Computed values

Pt₅Pd₄ (Immm), (010)-oriented surface, 12.4 Å thick layer by PBEsol → workfunction 5.28 eV
CoPd (P-6m2), (11-20)-oriented surface, 6.6 Å thick layer by PBEsol → workfunction 4.64 eV
Ba₂Sr₂Ca₃ (P-1), (001)-oriented surface, 17.4 Å thick layer by HSE06 → workfunction 2.66 eV
NdFe₂Si₂ (I4/mmm), (101)-oriented surface, 7.3 Å thick layer by PBEsol+U+SOC → workfunction 4.63 eV
Mg₃Au₂Ag₂ (R-3m), (0001)-oriented surface, 13.4 Å thick layer by HISS (remark: doubtful) → workfunction 3.71 eV
Ca₅Ag₄Zn, film, in (101) orientation,, approximately 7 Å thick, {510} in cubic notation by r²SCAN → workfunction 3.17 eV
TiTa₂Ru₄Al (P4/mmm), (110)-oriented surface, 8.7 Å thick layer by PBEsol → workfunction 4.65 eV
Ni₂AuSn₂ (P3m1), (11-20)-oriented surface, 8.5 Å thick layer by LDA → workfunction 4.67 eV
NiCu₃ (I4/mmm), (100)-oriented surface, 7.1 Å thick layer by WC → workfunction 4.65 eV
MgPd₅Zn₂ (I4/mmm), (100)-oriented surface, 4.1 Å thick layer by BEEF-vdW → workfunction 4.63 eV
LaRhIn (P-62m), (10-10)-oriented surface, 13.1 Å thick layer by PBEsol → workfunction 2.90 eV
CaLaZnIn (F-43m), (110) surface, 8.0 Å film by vdW-DF3-opt1 → workfunction 3.56 eV
PdAuCu₃ (C2/c), (001)-oriented surface, 8.7 Å thick layer by TASK → workfunction 4.57 eV
Ta₂SnSe₄ (Imm2), (100)-oriented surface, 8.5 Å thick layer by HISS → workfunction 4.47 eV
TaSiC2 (Cm), (010) surface, 8.1 Å film by rev-vdW-DF2 → workfunction 4.22 eV
PdNiCu₂ (R-3m), (11-20)-oriented surface, 5.2 Å thick layer by AM05 → workfunction 4.39 eV